compound; space group; case; functional; result
ScMgAu2; Fm-3m; -; r²SCAN+rVV10; heat of formation -0.76 eV atom⁻¹
KBiF4; P4/mmm; -; r2SCAN meta-GGA; cell volume per atom 16.4 Å^3/atom
RbRh2As2; I4/mmm; (001) surface; r²SCAN+rVV10; WF 1.60 eV
Na3B2H6(BH4); No. 6; -; r2SCAN meta-GGA; total magnetic moment per atom 0.00 μ_B/atom